Crystal	Space group	System	Method	Remark	⁷⁵As NQCC [MHz]	Voronoi spin population of the atom [electrons]
zincblende gallium monoarsenide	F-43m, no. 216	nearest-neighbor V(Ga)–S(As) pair, charge 0, spin 1, about Cs symmetry, nucleus: As with 4 Ga at 2.45 to 2.48 Å, 4.09 Å from the atom with the most spin, mean of 2 alike	PBEsol on HSE06 geometries	the ground state is unsure	10.1	0.045